When N on O's site in amorphous InGaZnO4 of low density (4.75 g/cm³) (at an O site originally bonded to Ga at 1.82 Å, In at 2.07 Å, In at 2.17 Å) is calculated with HSE06 (relaxed in HSE06) (remark: a learned potential made the glass; not checked against measurements, and a related check on crystals missed; one site in one model), the (+1/0) thermodynamic transition level below the conduction band edge is 1.69 eV, the (0/-1) thermodynamic transition level below the conduction band edge is 0.45 eV, the (+1/-1) thermodynamic transition level above the valence band edge is 1.69 eV, the (+1/0) thermodynamic transition level above the valence band edge is 1.08 eV and the (0/-1) thermodynamic transition level above the valence band edge is 2.31 eV.